Task: estimate the rev-vdW-DF2 with spin-orbit coupling result for a vdW bilayer of In2S3 with α-In2Se3-type layers stacked AcBbA BcCaB and their four-coordinate sides in contact (compressed along the stacking direction at 1 GPa, stacking written bottom first, anions in caps) (remark: not checked against measurements; a layer's own planes slip at some shifts, so it may keep its form only by symmetry).
Answer: interlayer electrostatic potential difference (top minus bottom, averaged over each layer's atoms) 12.9 mV